(11-20) Ba2PI surface [R-3m], film 9.4 angstroms in thickness
functional: r2SCAN
calculated min. direct gap: 1.642 eV

(11-20) Mg2SeTe surface [R3m], film 10.9 angstroms in thickness
functional: HSE12
calculated min. direct gap: 3.389 eV